First-principles data

Compound & Symmetry & Case & Theory & Remark & Result \\
\hline
Cs3H2F & I4/mmm & sulfur dopant on a fluorine site, 1 out of 5 & DFT-PBEsol & doubtful & total spin magnetic moment of the cell 0.494 μ_B; maximum site-projected spin moment 0.255 μ_B \\
SnZrS4 & C2/m & - & DFT (LDA) & doubtful: differences from other cells or methods may come from unequal k-meshes, smearings or other settings & reciprocal of the direction-averaged inverse hole effective mass 0.622 m_0 \\
MoW3Cr2Pd2N2 & Fmmm & - & DFT-r2SCAN & - & E_f 0.00 eV atom⁻¹ \\
SrCdAsI & R-3m & - & OFR2 & - & effective mass of electrons 0.14 m_0 \\
Ga5Co & I4/mcm & - & DFT-HSE06 & - & density of states within about 0.4 eV of the Fermi energy 0.244 states/eV per atom \\
Zn3La4Si5 & P-6m2 & gallium dopant on a zinc site (site 1 of 2), 1 out of 9 & DFT-PBEsol & - & density of states within about 0.4 eV of the Fermi energy 0.444 states/eV per atom \\
A15 W3Si & - & - & DFT-HSE06 & - & density of states within about 0.4 eV of the Fermi energy 0.351 states/eV per atom \\
KTaO3 & R-3 & (11-20) surface, 10.9 Å film & HISS & doubtful: it includes the strain energy of another functional's geometry & surface energy per unit area 0.60 J/m² \\
Zn6Hg4Cd2Te3Se9 & Fmm2 & - & MACE-MPA-0 (machine-learned potential) & - & Hill shear modulus 16.83 GPa; Hill-averaged Young's modulus 44.86 GPa; Γ-point frequency of the computational cell's topmost phonon branch 196.4 cm-1; mixing energy relative to CdHg2Zn3Se6 and CdHg2Zn3Te6 in the Pmm2 structure 11.84 meV per atom; Poisson's ratio (Voigt–Reuss–Hill average) 0.333; speed of sound (longitudinal, polycrystalline) 3.316 km s⁻¹ \\
Ga6Nb10C & P-31m & silicon dopant on a gallium site, 1 out of 12 & DFT-r2SCAN & - & ΔE_sub -0.90 eV \\
Sr3SeTe2 & P-3m1 & neutral native selenium interstitial, supercell of 24 atoms & r2SCAN+rVV10 & - & calculated largest gap near EF 2.134 eV; calculated HOMO-LUMO energy gap ΔEHL 2.134 eV \\
VAgK2Se4 & Fddd & (100) surface plane, 5.9 Å thick & DFT-PBEsol & - & electron affinity (EA) 3.79 eV \\
Al3Ni2CoRu2 & R3m & neutral ruthenium-site vacancy (8-fold site), supercell of 32 atoms & DFT-PBEsol & - & density of states within about 0.4 eV of the Fermi energy 0.782 states/eV per atom; spin polarisation in the vicinity of the Fermi level -37.64 %; total spin magnetic moment of the cell 8.838 μ_B; maximum site-projected spin moment 1.622 μ_B \\
W2Nb2S3Se5 & Pm & neutral tungsten-site vacancy (next to 2 S and 4 Se), 24 atoms per supercell, pure elements as reference & rSCAN & doubtful: it includes the strain energy of another functional's geometry & formation energy 4.04 eV \\
TlRuF6 & R-3m & (11-20) surface plane, 7.7 Å thick & optPBE-vdW & doubtful: it includes the strain energy of another functional's geometry & surface energy per unit area 0.20 J/m² \\
YLaNa2Se4 & P2/m & arsenic dopant on a selenium site (next to 1 La, 3 Na and 2 Y), 1 out of 16 & DFT-r2SCAN & - & a 7.347 Å; b lattice parameter 4.258 Å; c-axis length 7.372 Å; ⟨d⟩ from the doped site to its 6 NNs 3.029 Å; change in cell volume per atom 0.220 % \\
ZnZrSc4 & P4/mmm & (110) surface plane, 9.1 Å thick & r2SCAN+D3(BJ)-ATM & - & density of states within about 0.2 eV of the Fermi energy 1.366 states/eV per atom \\
SrMgAgSn2 & I-4m2 & (100) surface, 6.9 Å film & r2SCAN+D3(BJ) & - & density of states within about 0.2 eV of the Fermi energy 0.430 states/eV per atom \\
LaPdPb & P-62m & (10-10) surface, 13.4 Å film & vdW-DF3-opt2 & - & density of states within about 0.2 eV of the Fermi energy 0.582 states/eV per atom \\
TaMn2Co3 & Cmmm & - & MACE-MPA-0 (machine-learned potential) & without LO-TO splitting & highest optical phonon frequency at Γ 256 cm-1 \\
BaI4 & P-1 & (100) surface plane, 5.7 Å thick & optB88-vdW & - & calculated band gap 1.59 eV \\
GaPdY2 & Fm-3m & neutral palladium on the gallium site, 32 atoms per supercell, pure elements as reference & DFT-HSE06 & doubtful: it includes the strain energy of another functional's geometry & formation energy -0.87 eV \\
GaHgSbTe & R3m & - & DFT-HSE06 & - & calculated band gap 0.15 eV \\
1T-platinum diselenide & P-3m1 & tin dopant on a platinum site, 1 out of 9 & r2SCAN+D3(BJ) & - & density of states within about 0.4 eV of the Fermi energy 0.106 states/eV per atom \\
AlRu2Nb & Fm-3m & bismuth dopant on an aluminum site, 1 out of 8 & DFT (LDA) & - & density of states within about 0.4 eV of the Fermi energy 0.503 states/eV per atom \\
InPtV6 & Pm-3 & neutral indium-site vacancy, supercell of 32 atoms & r2SCAN+rVV10 & - & density of states within about 0.4 eV of the Fermi energy 1.183 states/eV per atom \\
Ag2Pd9Cr & P4/mmm & cadmium dopant on a palladium site (site 1 of 4), 1 out of 18 & PBEsol+DMFT & not the ground state & max. long-lived d moment (PM state) 4.240 μ_B; largest instantaneous d-shell moment m_inst 4.337 μ_B \\
MoTaTe4 & Pmn21 & - & rVV10 & - & density of states within about 0.4 eV of the Fermi energy 0.467 states/eV per atom \\
AlZn2NO2 & Cmc21 & (100) surface plane, 4.7 Å thick & DFT-r2SCAN & - & surface energy per unit area 1.04 J/m² \\
AuCu3-type In3Tm & - & - & DFT-PBEsol & - & E_f -0.43 eV atom⁻¹ \\
cupric oxide (CuO) & P4/nmm & - & rev-vdW-DF2 & - & density of states within about 0.4 eV of the Fermi energy 0.499 states/eV per atom \\
Zn3Ir2Ca3 & Cmcm & (001) surface plane, 22.2 Å thick & DFT-HSE06 & doubtful: it includes the strain energy of another functional's geometry & surface energy per unit area 0.81 J/m² \\